First-principles data

Task: estimate the HSE06 result for C₁₀H₈CuN₂O₆PV (P-1).
Answer: computed least direct gap 3.74 eV

Q: What does HSE06 give for NaCuIn2Se4 (I-4)?
A: The computed least direct gap is 1.35 eV and the computed band gap with spin-orbit coupling is 1.33 eV.